{"compound": "BiSc2InN4", "space_group": "P4/mmm, #123", "system": "+1% equibiaxial strain in (001)", "method": "PBEsol", "lattice parameter a [Å]": 4.723, "c lattice constant [Å]": 4.692, "crystal density [g cm⁻³]": 7.453, "average nearest-neighbor distance [Å]": 2.346, "min. Sc–1NN distance [Å]": 2.346, "distance from scandium to the furthest atom in its first coordination sphere [Å]": 2.361}
{"compound": "RbCuAlN2", "space_group": "P-4m2, #115", "system": "+1.5% equibiaxial strain in (001)", "method": "PBEsol", "lattice parameter a [Å]": 3.696, "c lattice constant [Å]": 6.178, "crystal density [g cm⁻³]": 4.014, "average nearest-neighbor distance [Å]": 2.181, "min. Cu–1NN distance [Å]": 1.963, "distance from copper to the furthest atom in its first coordination sphere [Å]": 1.963}
{"compound": "Rb2AgAsO4", "space_group": "P21/m, #11", "method": "PBEsol", "electron effective mass m* [m0]": 0.39}
{"compound": "niobium phosphide", "space_group": "P-6m2, #187", "method": "PET-OMAD-S (machine-learned potential)", "average volume per atom [Å^3/atom]": 15.5}